Simulation summary

compound; symmetry; case; method; result
NaTl-type LiCd; Fd-3m; -; BLYP; "DOS within ~0.2 eV of EF 0.328 states/eV per atom; average vF 10.27 10⁵ m/s"
CoPd; Pmmn; (100) slab, 5.3 Å thick; r2SCAN meta-GGA; "DOS within ~0.2 eV of EF 0.760 states/eV per atom; spin polarization near the Fermi level -59.51 %; highest spin moment of any atom 2.239 μB"
BaCa2As2; Cmc21; -; GLLB-SC; effective mass of electrons 0.42 m₀
ordered Ge0.5Si2.5N4; Pm; -; DFT (PBE); formation energy -0.90 eV per atom